First-principles data

We ran PBEsol on r2SCAN+rVV10 geometries on an unsupported (-111) nanosheet comprising 6 cationic layers of m-HfO2 (P21/c) (bare, doped with 1 Nb for Hf and 1 N for O per 44 Å² cell, dopants in the outermost cation layer) (remark: not checked against measurements) and found that its solution energy (taking up monoclinic NbON and giving off monoclinic HfO2) is 0.079 eV per Nb and its vacuum-level step change ΔΔE_vac (doped minus undoped, dopant side minus opposite side) is -0.19 eV.